Computed values

Task: estimate the r2SCAN result for Pb substituting for Si in akimotoite (MgSiO3) in R-3 (1 in 8).
Answer: lattice constant a 4.832 Å, lattice constant c 13.63 Å, mean distance from the doped site to its 6 nearest neighbours 2.111 Å and change in volume per atom 4.884 %